Hf2GeSiAs2 (0 0 1) [#115], slab: large / BEEF-vdW, on RPBE's structures / H adsorption energy (BEEF-vdW) -0.22 eV
ScTaC2 [R-3m], (10-14) surface, slab: large / BEEF-vdW, on RPBE's structures / H adsorption energy (BEEF-vdW) -0.61 eV
SrYRh2 [Pmmn], (001) surface, slab: large / BEEF-vdW, on RPBE's structures (remark: relaxed again to a volume 10% larger than its try's) / H adsorption energy (BEEF-vdW) -0.54 eV / adsorption energy ΔE_ads of CH3 calculated with the BEEF-vdW functional 0.40 eV / BEEF-vdW adsorption energy difference E_ads(H) − E_ads(CH3) -0.93 eV
barium platinum arsenide BaPtAs [#198], (2 1 0) slab, slab: large / BEEF-vdW, on RPBE's structures / H adsorption energy (BEEF-vdW) 0.08 eV / adsorption energy ΔE_ads of CO calculated with the BEEF-vdW functional -0.81 eV / BEEF-vdW adsorption energy difference E_ads(H) − E_ads(CO) 0.89 eV
C54 NbSi2 (3 1 1) [#70], slab: large / BEEF-vdW, on RPBE's structures / H adsorption energy (BEEF-vdW) -0.04 eV
Nb2AlSiAs2 [P-4m2], (001) surface, slab: large / BEEF-vdW, on RPBE's structures / H adsorption energy (BEEF-vdW) 0.03 eV / adsorption energy ΔE_ads of OH calculated with the BEEF-vdW functional 0.25 eV / BEEF-vdW adsorption energy difference E_ads(H) − E_ads(OH) -0.22 eV
Ir4SiTe7 (10-11) [#146], slab: large / BEEF-vdW, on RPBE's structures / H adsorption energy (BEEF-vdW) -0.61 eV / O adsorption energy (BEEF-vdW) 0.56 eV / BEEF-vdW adsorption energy difference (H minus O) -1.16 eV
Sc10Zr5Ru10Ag9Si [I4], (001) surface / BEEF-vdW, on RPBE's structures / H adsorption energy (BEEF-vdW) -0.09 eV / adsorption energy ΔE_ads of CO calculated with the BEEF-vdW functional -1.51 eV / BEEF-vdW adsorption energy difference E_ads(H) − E_ads(CO) 1.42 eV
CaZr8Mo4Sn3B20 [P-3m1], (0001) surface / BEEF-vdW, on RPBE's structures / H adsorption energy (BEEF-vdW) 0.71 eV / adsorption energy ΔE_ads of CO calculated with the BEEF-vdW functional -0.52 eV / BEEF-vdW adsorption energy difference E_ads(H) − E_ads(CO) 1.23 eV
cobalt titanium germanide Co2TiGe [#225], (1 1 0) slab, slab: large / BEEF-vdW, on RPBE's structures / H adsorption energy (BEEF-vdW) -0.63 eV / N adsorption energy (BEEF-vdW) -1.42 eV / BEEF-vdW adsorption energy difference (H minus N) 0.79 eV
titanium niobium boride Ti3NbB4 [#38], (0 0 1) slab / BEEF-vdW, on RPBE's structures / H adsorption energy (BEEF-vdW) -0.67 eV
yttrium palladium arsenide YPd5As [#123], (0 0 1) slab, slab: large / BEEF-vdW, on RPBE's structures / H adsorption energy (BEEF-vdW) -0.26 eV / O adsorption energy (BEEF-vdW) 1.28 eV / BEEF-vdW adsorption energy difference (H minus O) -1.54 eV